hexagonal Ga3Pd2Sr (P6/mmm, No. 191) / DFT (r2SCAN) / EFG tensor eigenvalue Vzz for Sr 6.51 ×10²¹ V/m² / EFG asymmetry (Sr) 0.00 / modulus of the strontium nuclear quadrupole coupling e²Qq/h 48.0 MHz / highest NQR transition frequency for Sr 8.00 MHz / EFG tensor eigenvalue Vzz for Pd -1.22 ×10²¹ V/m² / EFG asymmetry (Pd) 0.00
tetragonal GaZn2LaGe (P4/nmm, No. 129) / DFT (r2SCAN) / heat of formation -0.58 eV/atom
elpasolite Cs2NaLaCl6 (Fm-3m) / r2SCAN+rVV10 / band gap pressure coefficient 110 meV/GPa / calculated band gap volume deformation potential -2.49 eV / calculated aV (lowest direct gap) -2.49 eV / B 22.6 GPa
orthorhombic ordered Sr0.5Ca0.5Au5 (Pmmm, No. 47) / DFT (r2SCAN) / N(EF) 0.30 per eV per atom